First-principles data

formula & symmetry & functional & remark & result \\
\hline
TaNb2W & P2/m & r2SCAN & - & elastic constant C$_{46}$ 11.0 GPa \\
ScCoP & Pnma, No. 62 & r2SCAN & - & elastic constant C$_{11}$ 288 GPa; elastic constant C$_{12}$ 72.2 GPa; elastic constant C$_{13}$ 93.9 GPa; elastic constant C$_{22}$ 279 GPa; elastic constant C$_{23}$ 121 GPa; elastic constant C$_{33}$ 257 GPa \\
WRh8 & I4/mmm & r2SCAN & - & elastic constant C$_{11}$ 522 GPa; elastic constant C$_{12}$ 124 GPa; elastic constant C$_{13}$ 213 GPa; elastic constant C$_{33}$ 446 GPa; elastic constant C$_{44}$ 203 GPa; elastic constant C$_{66}$ 118 GPa \\
Sc$_2$InAl & Pmmm, No. 47 & r2SCAN & - & elastic constant C$_{44}$ 72.4 GPa; elastic constant C$_{55}$ 59.9 GPa; elastic constant C$_{66}$ 74.0 GPa \\
HfNb5C4 & C2/m & r2SCAN & - & elastic constant C$_{44}$ 138 GPa; elastic constant C$_{55}$ 82.0 GPa; elastic constant C$_{66}$ 115 GPa; elastic constant C$_{15}$ -21.3 GPa; elastic constant C$_{25}$ 0.3 GPa; elastic constant C$_{35}$ 16.3 GPa \\
CaY$_2$Al$_6$ & P6/mmm, No. 191 & r2SCAN & - & elastic constant C$_{11}$ 171 GPa; elastic constant C$_{12}$ 33.1 GPa; elastic constant C$_{13}$ 41.0 GPa; elastic constant C$_{33}$ 78.9 GPa; elastic constant C$_{44}$ 70.2 GPa \\
Zr$_3$Zn & Pm-3n, No. 223 & r2SCAN & - & elastic constant C$_{11}$ 191 GPa; elastic constant C$_{12}$ 53.8 GPa; elastic constant C$_{44}$ 46.5 GPa \\
Sc2AuAlC & P4/mmm & r2SCAN & - & elastic constant C$_{11}$ 228 GPa; elastic constant C$_{12}$ 58.9 GPa; elastic constant C$_{13}$ 80.8 GPa; elastic constant C$_{33}$ 251 GPa; elastic constant C$_{44}$ 82.4 GPa; elastic constant C$_{66}$ 59.8 GPa \\
Ba$_2$SrPt$_7$B$_2$ & R-3m, No. 166 & r2SCAN & - & elastic constant C$_{11}$ 225 GPa; elastic constant C$_{12}$ 91.1 GPa; elastic constant C$_{13}$ 82.1 GPa; elastic constant C$_{33}$ 193 GPa; elastic constant C$_{44}$ 39.4 GPa; elastic constant C$_{14}$ 5.7 GPa \\
C$_6$H$_6$N$_2$S & P2$_1$/c, No. 14 & r2SCAN+rVV10 & - & elastic constant C$_{11}$ 27.9 GPa; elastic constant C$_{12}$ 6.0 GPa; elastic constant C$_{13}$ 8.9 GPa; elastic constant C$_{22}$ 20.3 GPa; elastic constant C$_{23}$ 13.0 GPa; elastic constant C$_{33}$ 13.4 GPa \\
CuCN$_2$ & Cmcm, No. 63 & r2SCAN & - & elastic constant C$_{44}$ 4.0 GPa; elastic constant C$_{55}$ 33.8 GPa; elastic constant C$_{66}$ 17.0 GPa \\
LaZnGa & P6$_3$mc, No. 186 & r2SCAN & - & elastic constant C$_{11}$ 131 GPa; elastic constant C$_{12}$ 44.5 GPa; elastic constant C$_{13}$ 43.9 GPa; elastic constant C$_{33}$ 80.6 GPa; elastic constant C$_{44}$ 57.2 GPa \\
MnRh$_5$Se$_8$ & F-43m, No. 216 & r2SCAN & - & elastic constant C$_{11}$ 138 GPa; elastic constant C$_{12}$ 71.3 GPa; elastic constant C$_{44}$ 35.1 GPa \\
maricite-type AgMnVO$_4$ & - & r2SCAN+U & - & elastic constant C$_{11}$ 157 GPa; elastic constant C$_{12}$ 69.3 GPa; elastic constant C$_{13}$ 83.9 GPa; elastic constant C$_{22}$ 148 GPa; elastic constant C$_{23}$ 79.6 GPa; elastic constant C$_{33}$ 167 GPa \\
Y$_5$Ni$_2$Ga & I4/mcm, No. 140 & r2SCAN & - & elastic constant C$_{11}$ 80.8 GPa; elastic constant C$_{12}$ 63.2 GPa; elastic constant C$_{13}$ 48.4 GPa; elastic constant C$_{33}$ 81.1 GPa; elastic constant C$_{44}$ 23.2 GPa; elastic constant C$_{66}$ 21.7 GPa \\
SrCoRuO$_5$ & C2/c, No. 15 & r2SCAN+U & elastically unstable & elastic constant C$_{11}$ 168 GPa; elastic constant C$_{12}$ 79.5 GPa; elastic constant C$_{13}$ 68.5 GPa; elastic constant C$_{22}$ 255 GPa; elastic constant C$_{23}$ 95.7 GPa; elastic constant C$_{33}$ 227 GPa \\
HSO3F & P212121 & r2SCAN+rVV10 & - & elastic constant C$_{44}$ 12.6 GPa; elastic constant C$_{55}$ 7.7 GPa; elastic constant C$_{66}$ 7.4 GPa \\
NiCu6Zn & P4/mmm & r2SCAN & - & elastic constant C$_{11}$ 266 GPa; elastic constant C$_{12}$ 78.5 GPa; elastic constant C$_{13}$ 145 GPa; elastic constant C$_{33}$ 204 GPa; elastic constant C$_{44}$ 93.9 GPa; elastic constant C$_{66}$ 27.5 GPa \\
NiPdZn$_4$ & C2/m, No. 12 & r2SCAN & - & elastic constant C$_{44}$ 79.1 GPa; elastic constant C$_{55}$ 43.0 GPa; elastic constant C$_{66}$ 80.0 GPa; elastic constant C$_{15}$ 11.9 GPa; elastic constant C$_{25}$ 6.3 GPa; elastic constant C$_{35}$ -18.9 GPa \\
TeOF$_2$ & P2$_1$, No. 4 & r2SCAN & - & elastic constant C$_{44}$ 21.4 GPa; elastic constant C$_{55}$ 8.8 GPa; elastic constant C$_{66}$ 36.9 GPa; elastic constant C$_{15}$ 3.6 GPa; elastic constant C$_{25}$ -2.8 GPa; elastic constant C$_{35}$ 6.7 GPa \\
Ce$_2$O$_2$Te & I4/mmm, No. 139 & r2SCAN & - & elastic constant C$_{11}$ 156 GPa; elastic constant C$_{12}$ 38.5 GPa; elastic constant C$_{13}$ 38.4 GPa; elastic constant C$_{33}$ 105 GPa; elastic constant C$_{44}$ 21.5 GPa; elastic constant C$_{66}$ 53.7 GPa \\
Hf2Si & P63/mmc & r2SCAN & - & elastic constant C$_{11}$ 234 GPa; elastic constant C$_{12}$ 117 GPa; elastic constant C$_{13}$ 71.0 GPa; elastic constant C$_{33}$ 267 GPa; elastic constant C$_{44}$ 74.5 GPa \\
La$_4$Pd$_3$Zn & Pmm2, No. 25 & r2SCAN & - & elastic constant C$_{44}$ 20.7 GPa; elastic constant C$_{55}$ 5.6 GPa; elastic constant C$_{66}$ 17.0 GPa \\
Ca$_2$Mg$_3$Ga$_2$ & C2/m, No. 12 & r2SCAN & - & elastic constant C$_{46}$ -2.3 GPa \\
C$_7$H$_8$Cl$_3$N$_4$ORe & P-1, No. 2 & r2SCAN+rVV10 & - & elastic constant C$_{11}$ 18.4 GPa; elastic constant C$_{12}$ 7.3 GPa; elastic constant C$_{13}$ 9.0 GPa; elastic constant C$_{22}$ 38.7 GPa; elastic constant C$_{23}$ 12.8 GPa; elastic constant C$_{33}$ 24.4 GPa \\
ZnAl$_2$Se$_3$S & P1, No. 1 & r2SCAN & - & elastic constant C$_{44}$ 40.2 GPa; elastic constant C$_{55}$ 40.3 GPa; elastic constant C$_{66}$ 38.9 GPa; elastic constant C$_{14}$ 0.5 GPa; elastic constant C$_{15}$ -3.3 GPa; elastic constant C$_{16}$ 2.6 GPa \\
Zr$_4$In & Imma, No. 74 & r2SCAN & - & elastic constant C$_{44}$ 20.4 GPa; elastic constant C$_{55}$ 32.1 GPa; elastic constant C$_{66}$ 38.8 GPa \\
Ta$_3$VC$_2$As$_2$ & P3m1, No. 156 & r2SCAN & - & elastic constant C$_{11}$ 363 GPa; elastic constant C$_{12}$ 124 GPa; elastic constant C$_{13}$ 165 GPa; elastic constant C$_{33}$ 391 GPa; elastic constant C$_{44}$ 178 GPa; elastic constant C$_{14}$ 7.1 GPa \\
YMoF$_6$ & R-3, No. 148 & r2SCAN+U & - & elastic constant C$_{11}$ 24.1 GPa; elastic constant C$_{12}$ -17.2 GPa; elastic constant C$_{13}$ 6.9 GPa; elastic constant C$_{33}$ 36.5 GPa; elastic constant C$_{44}$ 23.3 GPa; elastic constant C$_{14}$ -13.7 GPa \\
C10H13NO2S & P-1 & r2SCAN+rVV10 & - & elastic constant C$_{45}$ -1.3 GPa; elastic constant C$_{46}$ 4.2 GPa; elastic constant C$_{56}$ -0.3 GPa \\
Ca$_5$Mo$_2$N$_7$ & P-1, No. 2 & r2SCAN & - & elastic constant C$_{44}$ 41.5 GPa; elastic constant C$_{55}$ 32.2 GPa; elastic constant C$_{66}$ 43.8 GPa; elastic constant C$_{14}$ 9.2 GPa; elastic constant C$_{15}$ 9.9 GPa; elastic constant C$_{16}$ -9.7 GPa \\
Sn2TeS6 & P-31m & r2SCAN+rVV10 & - & elastic constant C$_{11}$ 114 GPa; elastic constant C$_{12}$ 36.6 GPa; elastic constant C$_{13}$ 11.2 GPa; elastic constant C$_{33}$ 27.4 GPa; elastic constant C$_{44}$ 8.5 GPa; elastic constant C$_{15}$ 3.6 GPa \\